First-principles data

HfNb3C2N2 in Cm was studied in HSE06, where its density of states within about 0.4 eV of the Fermi level equals 0.293 states/eV per atom.